Compound, System, Functional, Remark, ¹⁷O quadrupolar coupling constant CQ [MHz]
baddeleyite (ZrO2), "Cl_O-C_O associate, charge 0, spin 1/2, on the O site with 4 Zr at a mean 2.21 Å and the O site with 3 Zr at a mean 2.09 Å, about C1 symmetry, nucleus: O with 3 Zr at 2.04 to 2.18 Å, 4.27 Å from the atom with the most spin", DD-PBE0 on HSE06 geometries, "this charge is never the stable one; the sign means little, as η is near 1", 0.48